{"compound": "transition structure for formation of SiHCl(CH3)2 and BH2CH3 via gas-phase ligand exchange of SiCl(CH3)3 with BH3", "system": "singlet path", "method": "ωB97X-D3(BJ)", "absolute value of the imaginary frequency [1/cm]": 152, "Si–B distance for the extra bond between the two reactants [Å]": 2.22, "Mayer bond order (MBO) of the additional Si–B bond linking the reactants": 0.33, "q_Hirshfeld (first reactant fragment) [e]": 0.21}
{"compound": "gas-phase reaction ZnH(iPr) → ZnH2 + propene", "method": "PBE0-D3(BJ)", "modulus of the imaginary harmonic frequency of the transition structure [1/cm]": 889, "internuclear distance of the partially broken C-H bond in the activated complex [Å]": 1.648, "internuclear distance of the partially broken Zn-C bond in the activated complex [Å]": 2.088, "TS Zn-H bond distance (bond being made) [Å]": 1.665}
{"compound": "wurtzite GaN with 25% Ca and 25% Zr on the cation sublattice", "system": "stress-free, one quasi-random Ga24Ca12Zr12N48 cell, uniform polarization reversal through the layered hexagonal structure", "method": "HSE06 on r2SCAN+rVV10 geometries", "remark": "not checked against measurements", "ferroelectric switching barrier [meV per formula unit]": 136.0}
{"compound": "RuAl", "space_group": "Pm-3m", "system": "free-standing 2.95 nm thick (110) film, 14 atomic layers, with 7.9 H atoms/nm² adsorbed in an ordered layer on the top face", "method": "PBEsol on rescaled r2SCAN geometries", "remark": "a slightly lower magnetic state may exist", "DOS(EF) normalised by the number of atoms in the conductor [states/(eV atom)]": 0.805}
{"compound": "gas-phase reaction Ge(OtBu)2 → Ge(OH)(OtBu) + Me2C=CH2", "method": "CCSD(T)//PBE0-D3(BJ)", "remark": "not checked against measurements", "enthalpy of activation, ΔH‡, at T = 298 K for one step [kJ/mol]": 239.6}
{"compound": "the gas-phase dissociative electron attachment e⁻ + GeH2(CO) → GeH(CO) + H⁻", "method": "PBE0-D3(BJ)//ωB97X-D3(BJ)", "remark": "not checked against measurements", "thermochemical onset at 0 K [eV]": 2.01}
{"compound": "IGZO (InGaZnO4)", "space_group": "P2/m", "system": "complex formed by O-site N and Zn-site Li, with its cations ordered, in its lowest form at each charge", "method": "r²SCAN", "remark": "not checked against measurements", "relaxation volume ΔV_rel of the +3 charge state, Fermi energy at the valence band edge [Å^3]": 14.5, "relaxation volume (charge state +3, electron reservoir at the CBM) [Å^3]": 24.0}
{"compound": "gas-phase reaction Al(dmap)I2 → Al(dmap)I + I", "system": "dmap: 1-dimethylamino-2-propoxide", "method": "r2SCAN-D4//PBE0-D3(BJ)", "remark": "not checked against measurements", "ΔH_298K of reaction [kJ/mol]": 351.9}
{"compound": "the intermediate in the aqueous oxidation of the Si-C bond of Si(OH)3-CH3 (a cluster model of a low-k organosilicate) by H2SO5", "system": "3 further explicit waters, etchant at 1 mol/L, its parts already together, multistep oxidation; at this point: adduct", "method": "ωB97M-V/SMD//B3LYP-D4", "Si-C WBO (bond to leaving group)": 0.78, "IAO atomic charge at the Si centre [e]": 1.78, "IAO charge on the leaving C [e]": -0.93}
{"compound": "Hf(0001) substrate with a pseudomorphic Os coating", "method": "RPBE", "remark": "the same calculation in r2SCAN+rVV10 missed its lab check on wetting; the slab's magnetism may be an artefact", "energy per atom to add ML 1, referenced to strain-free bulk metal (negative if wetting) [eV]": 0.55, "incremental formation energy per atom of layer 2 vs. unstrained bulk metal [eV]": 1.85, "incremental formation energy per atom of layer 3 vs. unstrained bulk metal [eV]": 0.96, "change in surface energy on adding the first monolayer, relative to the bulk metal [J/m2]": 0.97, "mean adatom binding energy in the first ML, gas-phase atom reference (positive = bound) [eV]": 7.05, "burial energy per atom of the first monolayer, below the substrate's top layer [eV]": -0.53}
{"compound": "V_O near the interfaces of a Hf0.5Zr0.5O2/SiO2 bilayer on Si(001)", "system": "2.3 Å into the amorphous SiO2 from interface 3, the second interface of SiO2 with Hf0.5Zr0.5O2, at a site bonded to 2 Si", "method": "TASK", "remark": "one site in one model; includes a wider rearrangement of the stack; not converged with the cell's size; the same calculation in HSE06 missed its lab check", "Hubbard U of the defect level, U_eff, with q = +1 as the middle charge state [eV]": -1.63}
{"compound": "one Sb atom on a substrate-free 1T-HfSe2 single layer with an isolated Se vacancy in the upper atomic plane of Se", "system": "where it lands from above", "method": "r2SCAN+rVV10", "remark": "the spin state depends on the k-mesh", "Hirshfeld-partitioned spin magnetization on Sb [μB]": 0.38, "total magnetization [μB]": 1}
{"compound": "A-type lanthanum oxide", "system": "missing O atom, charge -1, spin 1/2, on the O site with 6 La at a mean 2.73 Å, about C3v symmetry, nucleus: La with 6 O at 2.37 to 2.85 Å, 3.72 Å from the atom with the most spin, mean of 3 alike", "method": "HSE06", "remark": "hardly checked against measurements for such a metal; this charge is never the stable one; the defect's images may have set the spin's place; the orbital term is left out, and may be large; the isotropic part lacks core polarization", "smallest-magnitude principal value of the ¹³⁹La hyperfine tensor [MHz]": 5.14, "lanthanum-139 principal hyperfine constant A2 (second largest in magnitude) [MHz]": 8.85, "principal ¹³⁹La hyperfine coupling of largest magnitude [MHz]": 25.0}
{"compound": "silicon carbodiimide nitride (Si2CN4)", "space_group": "Aea2", "system": "N-site H, on the 8b site with 1 C neighbours at a mean 1.21 Å", "method": "r²SCAN", "distance between H and its nearest neighbor C in the +2 charge state [Å]": 1.11, "off-center distance of the H dopant, charge state +2 [Å]": 1.47, "distance between H and its nearest neighbor Si in the 0 charge state [Å]": 1.45, "off-center distance of the H dopant, charge state 0 [Å]": 0.32, "distance between H and its nearest neighbor C in the -2 charge state [Å]": 1.10, "off-center distance of the H dopant, charge state -2 [Å]": 1.64}
{"compound": "trimolybdenum silicide (Mo3Si)", "space_group": "Pm-3n", "system": "silicon atoms randomly occupying molybdenum lattice sites, 6.2 per 100 lattice sites, or 8% of the Mo sites", "method": "GGA-PBEsol", "typical dNN(Si–Si) [Å]": 2.69, "typical separation of Si from its nearest Mo neighbour [Å]": 2.66, "typical dNN(Mo–Mo) [Å]": 2.42}
{"compound": "solid Zr(C4H14NSi2)(OiPr)(C5H5)2 (C4H14NSi2 has SMILES C[SiH](C)[N-][SiH](C)C)", "system": "molecular crystal, space group P21/c, 4 formula units per primitive cell, an ordered model of a disordered crystal", "method": "PBE0-D4//rev-vdW-DF2", "remark": "the same calculation in rev-vdW-DF2 missed its lab check on differences between like compounds", "sublimation energy excluding zero-point and thermal contributions [kJ/mol]": 103.8, "Δ_subH at 298 K (approximated by static Δ_subE − 2RT) [kJ/mol]": 98.8, "D4 London dispersion contribution to the sublimation energy (no vibrations) [kJ/mol]": 118.1}
{"compound": "transition structure for formation of Al(C2H5)F2 and Zn(C2H5)F via gas-phase ligand exchange of AlF3 with Zn(C2H5)2", "system": "singlet path", "method": "ωB97X-D3(BJ)", "length of the breaking Al–F bond [Å]": 1.73, "Mayer bond index of the breaking Al···F bond": 0.78, "length of the breaking Zn–C bond [Å]": 2.39, "Mayer bond index of the breaking Zn···C bond": 0.32, "Al···C separation in the nascent bond [Å]": 2.01, "Al–C Mayer bond order (forming bond)": 0.77}
{"compound": "α-cristobalite SiO2 (101) with a trimethylsiloxy grafting density of 2.4 nm⁻² and a surface OH density of 2.4 nm⁻²", "system": "surface C atom (bonded to 3 H, and to C of the adsorbate; 1.1 Å below the adsorbate-free surface's top heavy atom) beside reacted acetylacetone (enol) (turned into C6H11O2 (with CH3 from the slab, on Si)), coverage 0.61 per nm²", "method": "r2SCAN+rVV10", "remark": "one of several forms of this termination; other products may be lower", "length of the C–H bond [Å]": 1.09, "C–C_ads bond length [Å]": 1.53}
{"compound": "amorphous SiBCN with 8% H (modelled as Si28B24N54C8H10)", "system": "reaction Si-N + NH3 → Si-NH2 + H-N of one molecule with one Si-N bond, at the bond with the lowest transition state found", "method": "rev-vdW-DF2 on r2SCAN+rVV10 geometries", "remark": "barely checked against measurements; the glass is a bond-switching model; this glass's gap and easiest reactions may be those of defects; probably about 0.2 eV too low, to judge by coupled cluster on molecules", "activation energy relative to the molecule's lowest-energy state next to the bond [eV]": 0.73}
{"compound": "transition structure for formation of Ti(C2H5)I3 and Al(C2H5)2I via gas-phase ligand exchange of TiI4 with Al(C2H5)3", "system": "singlet path, step 2 of 2", "method": "ωB97X-D3(BJ)", "absolute value of the imaginary frequency [1/cm]": 51, "q_Hirshfeld (first reactant fragment) [e]": -0.13}
{"compound": "adlayer of acac on Sc/Si-terminated ScSi(010) (axes c < a < b)", "system": "1.16 nm² cell, acac: acetylacetonate", "method": "rev-vdW-DF2", "remark": "not checked against measurements; lies above a mixture of thinner and denser layers in rev-vdW-DF2", "adsorbate formation energy, averaged over all adsorbates at 1.7/nm², with respect to CH4(g), H2O(g) and H2(g) [eV]": 2.15}
{"compound": "CH4 adsorbed on Ru(0001)", "method": "detailed balance with unit sticking on rev-vdW-DF2", "remark": "this method missed its lab check on binding energies", "log10(kd/s⁻¹) for desorption at 200 °C": 11.4, "log10(kd/s⁻¹) for desorption at 300 °C": 11.4, "log10(kd/s⁻¹) for desorption at 400 °C": 11.4}
{"compound": "decomposition of surface-bound WOI2 to surface-bound WI2 and oxygen adatom on W(110)", "method": "RPBE//rev-vdW-DF2", "remark": "further bonds break past the saddle", "reaction barrier measured from the adsorbed reactant [eV]": 0.66}
{"compound": "gas-phase ion-pair formation e⁻ + EtNH2 → C2H5⁺ + NH2⁻ + e⁻", "system": "parent molecule: ethylamine", "method": "ωB97M-V//ωB97X-D3(BJ)", "remark": "not checked against measurements", "thermochemical onset at 0 K [eV]": 10.92}
{"compound": "Al(CH3)ClF on Al-terminated Al3Ta(110)", "method": "rev-vdW-DF2", "ΔE_ZPE upon adsorption [eV]": 0, "net adsorbate charge (Bader partitioning of the electron density) [e]": -0.85, "work function change upon adsorption at one adsorbate per 1.4 nm² [eV]": 0.27, "highest-frequency harmonic mode of the adsorbate [1/cm]": 2997}
{"compound": "aqueous Ga(OH)2(H2O)-PH2 + HCl reaction (Ga–P cleavage, GaP cluster model)", "system": "3 further explicit waters, etchant at 1 mol/L, its parts already together, a path on which the metal first binds the new group", "method": "ωB97M-V/SMD//B3LYP-D4", "remark": "this method missed its lab check; the vibrations don't confirm a saddle; includes the metal's uptake of water; the metal may hold too few waters", "free energy of the Ga–Cl bond-forming transition state TS1 relative to the isolated reactants at 25 °C [kJ/mol]": -13.4}
{"compound": "clean β-Ga2O3(010)", "system": "reaction Ga* + WF6(g) → [1 W in Ga's place, with 3 F adsorbed]* + GaF3(g) at a top Ga atom (originally bonded to 3 O), 1.37 nm² cell", "method": "rev-vdW-DF2//r2SCAN+rVV10", "remark": "not checked against measurements; the surface is metastable, as it has a lower form", "conversion energy ΔE_conv [eV]": -2.75}
{"compound": "loss of H⁺ and 2 H2O from [Cu(NO3)(H2O)3] to form [Cu(NO3)(OH)]⁻ in water", "system": "ligand, in any protonation state: nitrate", "method": "PBE0-D3(BJ)/SMD//B3LYP-D4 with no outer waters and a literature proton hydration energy", "remark": "the same calculation in ωB97M-V/SMD missed its lab check; the method's mean absolute error on like measurements is 4.1 log units", "ionisation constant pKa at 25 °C": 7.4}
{"compound": "a-InGaZnO (In:Ga:Zn = 2:1:1)", "system": "Ga atom (bonded to 4 O; 3.70 Å from the defect) at interstitial H (charge -1; as H on metal; nearest metals Ga at 1.9 Å, In at 2.0 Å, Zn at 2.5 Å, In at 3.0 Å and In at 3.1 Å)", "method": "HSE06 on r2SCAN geometries", "remark": "such values missed their lab check; a learned potential made the glass; usually not the lowest form at this charge", "NQCC C_Q for Ga-71 [MHz]": 16.1}
{"compound": "gaseous POCl3⁻", "system": "doublet, anion of: phosphoryl chloride", "method": "ωB97X-D3(BJ)", "r(P-O) [Å]": 1.469, "min. P-Cl distance (centre to ligand) [Å]": 2.111, "longest P(center)–Cl(ligand) distance [Å]": 2.278, "smallest Cl–P–Cl bond angle [°]": 98, "largest ∠Cl–P–Cl [°]": 135, "smallest Cl–P–O valence angle [°]": 107}
{"compound": "reaction Pt(CH2CHCH2)2(g) + 2 SiH3Cl(g) → PtSi(s) + 2 CH3CHCH2(g) + SiCl2(g) + 2 H2(g)", "method": "rev-vdW-DF2", "remark": "this method missed its lab check, putting depositions too far uphill", "ΔE_elec of reaction [eV]": -2.12, "free energy change of the reaction at 200 °C, 1 bar of each gas [eV]": -3.48, "free energy change of the reaction at 300 °C, 1 bar of each gas [eV]": -3.77, "free energy change of the reaction at 400 °C, 1 bar of each gas [eV]": -4.06}
{"compound": "YAG (Y3Al5O12)", "space_group": "Ia-3d", "system": "interstitial Ru, with the pure elements as reservoirs", "method": "HSE06", "remark": "a lower state may be missing; a hybrid suits this metal reservoir poorly; not checked against measurements", "formation energy E_f of the defect with charge 0 for a Fermi level at the top of the valence band [eV]": 7.67}